Computed values

compound  space group  case  measured  theory  remark  result
Al3MgSr  I-4m2, #119  -  -  HSE06  -  softest optical mode frequency at q = 0 (negative if unstable) 119.7 cm-1
LaCuOS  P4/nmm  on the lattice of LaCuOSe  -  PBEsol  -  softest optical mode frequency at q = 0 (negative if unstable) 46.79 cm-1; average high-frequency dielectric constant 7.562; directionally averaged long-wavelength refractive index 2.750
Al8CoGa4La2Pt  I4/mmm, #139  -  -  PET-OMat-S (machine-learned potential)  -  softest optical mode frequency at q = 0 (negative if unstable) 41.41 cm-1
CaCu6Ge2  P4/mmm, #123  -  -  PBEsol  -  softest optical mode frequency at q = 0 (negative if unstable) 33.01 cm-1
C3Ge5Si7Ta  R3m, #160  -  -  PET-MAD-S 1.6 (machine-learned potential)  -  softest optical mode frequency at q = 0 (negative if unstable) 39.10 cm-1
InRuScZr  P4mm, #99  -  -  PBEsol  -  softest optical mode frequency at q = 0 (negative if unstable) 107.3 cm-1
Fe3MnNi7Pt  Pmmm, #47  -  -  PBEsol  -  softest optical mode frequency at q = 0 (negative if unstable) 89.98 cm-1
La3O9Sc2Y  P3m1, #156  -  -  MACE-MPA-0 (machine-learned potential)  -  softest optical mode frequency at q = 0 (negative if unstable) 32.08 cm-1
Pt3Cu2  R-3m  -  -  PET-OMAD-S (machine-learned potential)  -  softest optical mode frequency at q = 0 (negative if unstable) 40.14 cm-1
TaMoRu3Co3  P-4m2  -  -  SevenNet-0 (machine-learned potential)  -  softest optical mode frequency at q = 0 (negative if unstable) 64.90 cm-1
Ru3Ga2B2  Cmmm  -  -  PBEsol  -  softest optical mode frequency at q = 0 (negative if unstable) 55.50 cm-1
BaBi2Nb2O9  I4/mmm  -  -  MACE-MPA-0+D3(BJ) (machine-learned potential)  -  softest optical mode frequency at q = 0 (negative if unstable) -65.87 cm-1
Cu5Rh  P2/m, #10  -  -  r2SCAN  -  softest optical mode frequency at q = 0 (negative if unstable) 84.50 cm-1
Ca2OS  Pmma, #51  -  -  WC  -  softest optical mode frequency at q = 0 (negative if unstable) 44.24 cm-1
Cr3Ru  Cmcm  -  -  PET-OMat-S (machine-learned potential)  -  softest optical mode frequency at q = 0 (negative if unstable) 48.43 cm-1
Co2Cu3Al4  Pmmm  -  -  PET-OMat-S (machine-learned potential)  -  softest optical mode frequency at q = 0 (negative if unstable) -126.5 cm-1
Nb2VW  P4/mmm, #123  -  -  MACE-MPA-0 (machine-learned potential)  -  softest optical mode frequency at q = 0 (negative if unstable) 111.6 cm-1
F3Rn  P21/c, #14  -  -  PET-MAD-S 1.6+D3(BJ) (machine-learned potential)  -  softest optical mode frequency at q = 0 (negative if unstable) 28.62 cm-1
C10H8Br2Fe  P21  at 4 GPa  -  r2SCAN+D3(BJ)  -  softest optical mode frequency at q = 0 (negative if unstable) 50.47 cm-1
Mg2SiO4  Fd-3m  -  Mg2SiO4 (forsterite): refractive index = 1.67 (at 589 nm, single value for birefringent crystal); Mg2SiO4 (forsterite, Pnma): size of the birefringence = 0.035 (at 589 nm)  PBEsol  -  softest optical mode frequency at q = 0 (negative if unstable) 201.9 cm-1; average high-frequency dielectric constant 3.059; directionally averaged long-wavelength refractive index 1.749; optical anisotropy Δn (ne − no) 0.000
AgAlTe4Zn2  I-42m, #121  -  -  PBEsol  -  softest optical mode frequency at q = 0 (negative if unstable) 42.30 cm-1
nickeline (AsNi)  P63/mmc, #194  biaxially strained by +3% in the (10-10) plane, cell otherwise fixed  -  PET-OMat-S (machine-learned potential)  -  softest optical mode frequency at q = 0 (negative if unstable) 96.36 cm-1
CuMoTa6W4  Imm2, #44  -  -  EAM (force field)  -  softest optical mode frequency at q = 0 (negative if unstable) 70.78 cm-1
IrNbO6Pb2  Fm-3m, #225  -  -  r2SCAN  -  softest optical mode frequency at q = 0 (negative if unstable) -138.8 cm-1
AgAu2In  I4/mmm, #139  -  -  HSE06  -  softest optical mode frequency at q = 0 (negative if unstable) 70.11 cm-1
Co6Pd5Ni  Immm  -  -  PET-OMat-S (machine-learned potential)  doubtful: it relaxed to a cell whose proportions differ from the given one's by over 8%  softest optical mode frequency at q = 0 (negative if unstable) 95.82 cm-1
NaLi2Rh3O6  R-3  -  -  MACE-MPA-0+D3(BJ) (machine-learned potential)  -  softest optical mode frequency at q = 0 (negative if unstable) 69.06 cm-1
RuNi2Pt2Pd  P4/mmm  -  -  PET-OMat-S (machine-learned potential)  -  softest optical mode frequency at q = 0 (negative if unstable) 76.03 cm-1
Co4Ir3Rh  P4mm, #99  -  -  MACE-MPA-0 (machine-learned potential)  -  softest optical mode frequency at q = 0 (negative if unstable) 65.26 cm-1
Ag2Ga3Zn3  R32, #155  -  -  PBEsol  -  softest optical mode frequency at q = 0 (negative if unstable) 55.99 cm-1
AlGa4InN6  Cmmm, #65  -  -  PET-OMat-S (machine-learned potential)  -  softest optical mode frequency at q = 0 (negative if unstable) 79.73 cm-1
Na2Se4SiSr  I-42m, #121  -  -  PET-OMat-S (machine-learned potential)  -  softest optical mode frequency at q = 0 (negative if unstable) 33.98 cm-1